Simulation summary

Calculations on a two-dimensional crystal of MoSSe (isotropic in-plane strain of -1%) with DFT-PBEsol (remark: doubtful) yield an electron affinity of 3.58 eV.
Calculations on a two-dimensional crystal of ordered InGa0.5Al0.5Se3 (isotropic in-plane strain of +3%) with revPBE+D3(BJ) yield an electron affinity of 4.46 eV.
With DFT-PBE, we obtain for a sheet of PbO (on the lattice of SnO) an electron affinity of 1.82 eV.
Calculations on a sheet of GeBi2Te4 (+1% biaxial strain in its plane) with DFT-PBE (remark: doubtful) yield an electron affinity of 4.45 eV.
Calculations on a two-dimensional crystal of tin disulfide (ε = +1.6% along the shortest lattice translation, zero transverse strain) with DFT-PBE yield an electron affinity of 5.36 eV.
Calculations on a two-dimensional crystal of GaIn5Se6 (isotropic in-plane strain of -1.5%) with DFT-PBEsol (remark: doubtful) yield an electron affinity of 4.21 eV.
Calculations on a two-dimensional crystal of ordered Cd0.5Zn0.5Cl2 (isotropic in-plane strain of +3.6%) with DFT-r2SCAN yield an electron affinity of 3.94 eV.
With WC, we obtain for a sheet of PbGeO2 an electron affinity of 2.25 eV.
With DFT-PBEsol, we obtain for a two-dimensional crystal of ordered W0.5Mo0.5O3 (remark: doubtful) an electron affinity of 7.39 eV.
With DFT-PBEsol, we obtain for a sheet of BiSbS3 (-0.75% uniaxial strain in its plane, at right angles to a shortest lattice vector) (remark: doubtful) an electron affinity of 5.24 eV.
Calculations on a two-dimensional crystal of SnZrS2Se2 (isotropic in-plane strain of +0.5%) with DFT-PBE yield an electron affinity of 6.19 eV.
With SCAN, we obtain for a two-dimensional crystal of Mn2AsPS6 (remark: doubtful) an electron affinity of 5.49 eV.
With DFT (LDA), we obtain for a two-dimensional crystal of molybdenum disulfide (ε = +1% along the shortest lattice translation, zero transverse strain) an electron affinity of 4.24 eV.
With PBE0@PBE, we obtain for a sheet of CdTeMoO6 an electron affinity of 3.88 eV.
Calculations on a sheet of WSeTe (-2.4% biaxial strain in its plane) with HSE06@PBE yield an electron affinity of 3.12 eV.
Calculations on a two-dimensional crystal of bismuth tellurochloride with rSCAN yield an electron affinity of 4.21 eV.
Calculations on a two-dimensional crystal of ordered WSe1.5Te0.5 (uniaxially strained in-plane by +0.75%, normal to a shortest lattice vector) with DFT-PBE (remark: doubtful) yield an electron affinity of 3.81 eV.
With DFT-PBEsol, we obtain for a two-dimensional crystal of gallium(II) sulfide (isotropic in-plane strain of +1.5%) an electron affinity of 4.01 eV.
With DFT-r2SCAN, we obtain for a two-dimensional crystal of BiSbSe3 (remark: doubtful) an electron affinity of 5.02 eV.
Calculations on a two-dimensional crystal of AgBP2S6 (isotropic in-plane strain of -0.75%) with PBE0@PBE yield an electron affinity of 3.74 eV.
With DFT-r2SCAN, we obtain for a sheet of InS (-1.2% uniaxial strain along a shortest lattice vector) an electron affinity of 4.26 eV.
With WC, we obtain for a sheet of GaTe (+1.5% uniaxial strain in its plane, at right angles to a shortest lattice vector) an electron affinity of 4.02 eV.
Calculations on a two-dimensional crystal of BiSnSbTe4 with PW91 yield an electron affinity of 4.43 eV.
Calculations on a two-dimensional crystal of bismuth chloride with DFT-PBEsol yield an electron affinity of 4.32 eV.